Simulation summary

Y4PdGa12 in Im-3m, No. 229, substitutional scandium on the yttrium site, 25% Sc by HSE => density of states within about 0.4 eV of the Fermi level 0.223 states/eV per atom
PdZn8 in I4/mmm, No. 139 by TM => density of states within about 0.4 eV of the Fermi level 0.259 states/eV per atom
Sc2Ge2Te5 in R3m, No. 160, neutral vacant germanium site (site 2 of 2), 36-atom cell by r²SCAN+rVV10 => density of states within about 0.4 eV of the Fermi level 0.222 states/eV per atom
Ru5Co in R32, No. 155, neutral vacant ruthenium site (next to 2 Co and 10 Ru), 24-atom cell by GGA-PBEsol => density of states within about 0.4 eV of the Fermi level 1.058 states/eV per atom, spin polarisation near the Fermi level -1.38 %
Mn2CoGe in F-43m, No. 216, substitutional gallium on the cobalt site, 1 in 8 by r²SCAN (remark: doubtful: the cells may be in different spin or electronic states, so their differences needn't come from the stated change) => density of states within about 0.4 eV of the Fermi level 0.544 states/eV per atom, spin polarisation near the Fermi level 13.51 %, net spin moment of the cell 21.73 μB, largest spin moment on one atom 3.543 μB
Sc6FeCoAg4 in Amm2, No. 38 by HSE => density of states within about 0.4 eV of the Fermi level 0.541 states/eV per atom, energy of mixing from Sc3CoAg2 and Sc3FeAg2 in the Cmmm structure -0.016 meV/atom
Mg3Pd2Ag3 in P-62m, No. 189 by r²SCAN+rVV10 => density of states within about 0.4 eV of the Fermi level 0.313 states/eV per atom
Ca3Pt2Ga9 in C2/m, No. 12, substitutional tantalum on the calcium site (16-fold site), 1 in 6 by N12 => density of states within about 0.4 eV of the Fermi level 0.318 states/eV per atom
Ti4Ir2Co in R-3m, No. 166, neutral cobalt on the iridium site, 28-atom cell by r²SCAN => density of states within about 0.4 eV of the Fermi level 0.736 states/eV per atom, spin polarisation near the Fermi level 29.66 %, largest spin moment on one atom 1.470 μB
MgTi2Pd4Zn in R-3m, No. 166 by HISS => density of states within about 0.4 eV of the Fermi level 0.562 states/eV per atom
Hf4Bi3Sb5 in Fmm2 by GGA-PBEsol (remark: doubtful) => density of states within about 0.4 eV of the Fermi level 0.359 states/eV per atom
SrMgPdGe2 in I-4m2, No. 119 by r²SCAN => density of states within about 0.4 eV of the Fermi level 0.347 states/eV per atom
Ti2MoPd in Fm-3m, neutral N interstitial, 32-atom cell by GGA-PBEsol => density of states within about 0.4 eV of the Fermi level 0.635 states/eV per atom
Sc2Ru3Co in R-3m by r²SCAN => density of states within about 0.4 eV of the Fermi level 0.839 states/eV per atom, spin polarisation near the Fermi level -17.93 %, largest spin moment on one atom 1.462 μB
BaAuSbSe3 in P21/m, No. 11 by GGA-PBEsol => density of states within about 0.4 eV of the Fermi level 0.119 states/eV per atom
Ti2NbSn in Ama2, No. 40, neutral tin on the titanium site (site 2 of 2), 32-atom cell by GGA-PBEsol => density of states within about 0.4 eV of the Fermi level 1.176 states/eV per atom